Crystal	Space group	Theory	⟨d⟩ from the Ru site to its 8 NNs [Å]
Ti3Co2RuSi3	Cm	r2SCAN	2.488